Ge1 Si1 Ti1 Zr1 (Pm, #6), -1.5% (001) biaxial strain | PET-OMAD-S (machine-learned potential) | volume per atom: 16.2 Å³/atom
Cr1 Hf1 N2 (P3m1, #156) | PBE (remark: not the ground state) | net magnetic moment μ: 0.58 μ_B/atom
Ga1 In1 O3 (R$\bar{3}$, #148), (0001) plane strained biaxially by +2.4%, remaining dimensions unchanged | PBEsol | theoretical bandgap: 1.25 eV [measured: unstrained Ga1 In1 O3 (β-Ga2O3 type, C2/m): band gap 3.3 eV (approximate)]
B2 C2 Hg1 Li1 (P$\bar{3}$m1, #164) | vdW-DF-cx | theoretical bandgap: 0.00 eV